wurtzite Al0.83Sc0.17N alloyed with In at 16.7% of the cation sites, stress-free, one quasi-random Al32Sc8In8N48 cell, single domain
functional: DFT-LDA
remark: not checked against measurements
e33: 1.82 C/m²
e31: -0.69 C/m²
e15: -0.37 C/m²
piezoelectric stress constant e31,f of a clamped thin film: -1.52 C/m²

bare Ir(111) surface, In atom (in C2H6In; bonded to 2 C, and to 3 Ir of the surface) of the adsorbed product of the step InMe3 → InMe2* + Me*, coverage 0.98 per nm²
functional: r²SCAN ΔSCF on r²SCAN+rVV10 geometries
remark: not checked against measurements; the product may have lower forms
core-level In 3d5/2 binding-energy shift (relative to In bonded to 3 C in gaseous InMe3, after adding the adsorbate-free surface's work function): -1.53 eV
initial-state part of the In 3d5/2 shift (relative to In bonded to 3 C in gaseous InMe3, after adding the adsorbate-free surface's work function): 1.32 eV
final-state (screening) part of the In 3d5/2 shift (relative to In bonded to 3 C in gaseous InMe3, after adding the adsorbate-free surface's work function): -2.85 eV

pyridine adsorbed on amorphous Si3N4 with 4.3 NH2 and 4.3 NH per nm², coverage 0.86 per nm², intact
functional: ωB97M-V//r²SCAN+rVV10
remark: not checked against measurements; one small patch, and a learned potential made the glass; the surface is metastable, as it has a lower form
electronic adsorption energy ΔE_ads, exothermic negative: -0.75 eV

amorphous In-Ga-Zn oxide (In:Ga:Zn = 2:1:1), O atom (bonded to 2 In and 1 Zn at 1.88 to 2.12 Å), defect-free, quenched sample 4
functional: LAK on r²SCAN geometries
remark: such values missed their lab check; a learned potential made the glass
¹⁷O QCC (C_Q): 3.66 MHz

HfZrO4 (HZO) (Pc, no. 7), complex formed by a carbon dopant on an oxygen site and hydrogen at an interstitial site (C_{O}–H_{i}), polar orthorhombic phase, Hf and Zr in alternate (001) planes, charge 0, spin 1/2, on the O site with 2 Hf and 1 Zr at a mean 2.11 Å, about C1 symmetry, nucleus: H with 1 C at 1.10 Å, 1 Zr at 2.43 Å and 2 Hf at 2.48 to 2.54 Å, part of the defect, 1.1 Å from the atom with the most spin
functional: r²SCAN on HSE06 geometries
remark: this charge is never the stable one
isotropic component of the ¹H hyperfine tensor: -20.6 MHz
¹H anisotropic hyperfine constant b (A∥ = a + 2b): -16.0 MHz
site spin magnetisation (Voronoi-cell integration): 0.055 electrons

amorphous In-Ga-Zn oxide (In:Ga:Zn = 1:4:1), Zn atom (neighbours O at 2.00, 2.01, 2.05, 2.07 and 2.30 Å; H at 1.75 Å; nearest metal Ga at 2.99 Å; 1.75 Å from the defect) at interstitial H (charge 0; as H on metal; nearest metals Zn at 1.7 Å, Ga at 2.1 Å, Ga at 2.6 Å, Ga at 2.7 Å and Ga at 3.1 Å)
functional: HSE06 on r²SCAN geometries
remark: a learned potential made the glass; the isotropic part lacks core polarization; this form is never the stable one in HSE06
isotropic HFCC of ⁶⁷Zn: 0.4 MHz
⁶⁷Zn hyperfine tensor eigenvalue closest to zero: -8.0 MHz
⁶⁷Zn hyperfine coupling Ayy (intermediate-magnitude principal value): -12.0 MHz
largest-magnitude principal value of the ⁶⁷Zn hyperfine tensor: 21.2 MHz

Ge(100)-(2×1)-H phase with all dimers doubly occupied as H–Ge–Ge–H, band of the symmetric C-H stretch of CH3 bonded to C (3 modes per cell) at the reacting site after the step Ge-H* + Hf(NEtMe)4 → Ge-Hf(NEtMe)3* + HNEtMe, 1.3 nm² cell
functional: rev-vdW-DF2
remark: the product may have lower forms
intensity-weighted mean harmonic frequency: 2941 cm⁻¹

gas-phase reaction Zr(NMe2)4(NHMe2) → Zr(NMe2)4 + HNMe2
functional: ωB97M(2)//PBE0-D3(BJ)
remark: not checked against measurements
bond dissociation enthalpy, ΔH_298: 60.7 kJ mol⁻¹

isolated system of one neutral cadmium atom and one neutral tantalum atom, lowest electronic state found, spin-unrestricted
functional: scalar-relativistic r²SCAN
net unpaired electron count at an internuclear distance of 2.8 Å: 5

single lithium atom on free-standing graphene with a four-atom vacancy centred on one C with its three neighbours, its 6 edge atoms each bonded to one H
functional: RPBE on r²SCAN+rVV10 geometries
remark: the same calculation in r2SCAN+rVV10 missed its lab check
adsorption energy at the most stable site, relative to the isolated atom (positive = bound): 1.73 eV
transition-state energy for penetration relative to the free atom: -1.17 eV
lowest-energy-site energy with respect to an adatom on the pristine monolayer: -0.70 eV
energy at the top of the pass-through path measured from the adatom state on the pristine monolayer: -0.14 eV

Cl-covered Si(001)-2×1, reaction Ge2H6(g) + Cl* → GeH3* + GeH3Cl(g) (exchange with a surface group; the two bonds swap partners) at a surface Si atom, 2.36 nm² cell
functional: HSE06-D3(BJ)//r²SCAN+rVV10
remark: not checked against measurements; includes a rearrangement after desorption; other bonds change too; the product isn't quite the equation's
energy of desorption of the gaseous product: -0.09 eV

isolated system of one neutral helium atom and one neutral chlorine atom, lowest electronic state found, relative to the separate atoms
functional: scalar-relativistic CCSD(T)
remark: not checked against measurements
interaction potential at an internuclear distance of 2 Å: 0.366 eV
interaction potential at an internuclear distance of 2.2 Å: 0.161 eV
interaction potential at an internuclear distance of 2.4 Å: 0.064 eV
interaction potential at an internuclear distance of 2.6 Å: 0.021 eV

*CH2CH2I → *CH2ICH + *H over W(110)
functional: harmonic transition-state theory on optB88-vdW//rev-vdW-DF2
remark: the same calculation in rev-vdW-DF2 missed its lab check on barriers; the path may rise further; only an estimate, as no saddle converged
log10(k1/s⁻¹), forward step, T = 200 °C: 12.6
log10(k1/s⁻¹), forward step, T = 300 °C: 12.8
log10(k1/s⁻¹), forward step, T = 400 °C: 12.9
log₁₀(k_−1/s⁻¹), reverse step, per site with θ = 1 for each reacting adsorbate, T = 300 °C: 9.6

gas-phase dissociative electron attachment e⁻ + SiH2(OMe) → SiH2 + OCH3⁻
functional: ωB97M-V//ωB97X-D3(BJ)
remark: not checked against measurements
reaction threshold energy from thermochemistry at 0 K: 2.09 eV

hydroxylated monoclinic HfO2(-111), with 2.3 terminal OH and 2.3 bridging OH per nm², band of the O-H stretch of hydrogen-bonded OH bonded to two Hf (2 modes per cell) at the reacting site before the step O-H* + MoO2Cl2 → O-MoO2Cl* + HCl, 1.3 nm² cell
functional: rev-vdW-DF2
remark: not checked against measurements
infrared intensity per cell for polarization perpendicular to the surface: 74 km/mol

wurtzite AlN (P63mc), O on N's site next to a vacancy of N, charge -1, spin 1/2, about Cs symmetry, nucleus: Al with 4 N at 1.86 to 1.90 Å, 5.2 Å from the atom with the most spin, mean of 2 alike
functional: DD-PBE0 on HSE06 geometries
remark: the sign means little, as η is near 1
aluminum-27 nuclear quadrupole coupling eQV_zz/h: 2.38 MHz

CH3-functionalized a-SiO2 with 4.1 Si-CH3 sites per nm², C atom (in C5H2F6O2; bonded to H and 2 C) of reacted hexafluoroacetylacetone (enol) (turned into C6H5F6O2 (with CH3 from the slab, on Si)), coverage 0.69 per nm²
functional: r²SCAN ΔSCF on r²SCAN+rVV10 geometries
remark: not checked against measurements; one small patch, and a learned potential made the glass; other products may be lower
C 1s XPS chemical shift with respect to gaseous hfacH (C bonded to H and 2 C): -1.90 eV
initial-state part of the C 1s shift (relative to C bonded to H and 2 C in gaseous Hhfac): -0.94 eV
final-state (screening) part of the C 1s shift (relative to C bonded to H and 2 C in gaseous Hhfac): -0.96 eV

a-InGaZnO4 model prepared by cooling at 270 K/ps, Ga atom (bonded to 4 O; 3.65 Å from the defect) at interstitial H (charge +1; as a hydroxyl; nearest metals Ga at 2.4 Å, Zn at 2.5 Å, Zn at 2.6 Å, In at 2.9 Å and Zn at 2.9 Å)
functional: r2SCAN meta-GGA
remark: such values missed their lab check; a learned potential made the glass; includes a lasting rearrangement of the glass
nuclear quadrupole coupling constant C_Q of ⁷¹Ga: 22.3 MHz
η (EFG): 0.69

IrSi (iridium monosilicide) (Pnma, no. 62), carbon trapped by the iridium vacancy
functional: RPBE on rescaled r²SCAN geometries
remark: not checked against measurements
log₁₀(N_vac/N_host) for a trapped C fraction of 0.5 at T = 100 °C: -6.3
log₁₀(N_vac/N_host) for a trapped C fraction of 0.5 at T = 400 °C: -3.6
log₁₀(N_vac/N_host) for a trapped C fraction of 0.5 at T = 800 °C: -2.3

CH2N* → HCN* + H* on the Si-terminated tetragonal WSi2(112) surface
functional: harmonic transition-state theory on optB88-vdW//rev-vdW-DF2
remark: the same calculation in rev-vdW-DF2 missed its lab check on barriers; the surface itself rearranges; the barrier may be too low, as DFT didn't follow the whole path
log₁₀(k_−1/s⁻¹), reverse step, per site with θ = 1 for each reacting adsorbate, T = 300 °C: 3.6

HF adsorbed on Mo(321)
functional: optB88-vdW//rev-vdW-DF2
remark: the same calculation in rev-vdW-DF2 missed its lab check
adsorbate binding energy (negative = attractive): -0.55 eV

substitutional F at a top-layer Ni site of the Ni-terminated δ-Ni2Si(100) surface, axes b < a < c, F relaxes off the site
functional: rev-vdW-DF2
remark: this method missed its lab check on pure metals; the clean slab may be magnetic
energy to replace nickel with fluorine, using ferromagnetic solid nickel and gas-phase HF minus ½ H2 as reservoirs: -0.78 eV

hydrogenated amorphous silicon-carbon alloy (a-SiC:H) with 42 at.% H (model composition Si40C44H60), reaction Si-H + H2O → Si-OH + H2 of one molecule with one Si-H bond, at the bond with the lowest transition state found
functional: r²SCAN+rVV10
remark: barely checked against measurements; the glass is a bond-switching model; probably about 0.2 eV too low, to judge by coupled cluster on molecules
activation energy Ea from the lowest-energy pre-reaction state at the bond: 1.44 eV

rutile titanium dioxide (P42/mnm, no. 136), hydrogen at an interstitial site (H_{i}), in the growth that favours it most, with chemical potentials relative to the elements of -0.71 eV for H
functional: r²SCAN with HSE06 band edges + a polaron self-interaction correction
remark: not checked against measurements
E_form at the VBM (q = 0): 1.26 eV